{"compound": "Cu on Ga's site with added H near the interface of amorphous SiO2 on amorphous InGaZnO4", "system": "2.8 Å into the amorphous InGaZnO4 from interface 1", "method": "HISS", "remark": "one site in one model; shallow levels aren't counted; a broken-symmetry spin state", "stable defect charge at E_F − E_V = 0, with E_V that of a-InGaZnO₄ [e]": 3, "equilibrium defect charge in the n-type limit, E_F = E_C of amorphous InGaZnO₄ [e]": -1}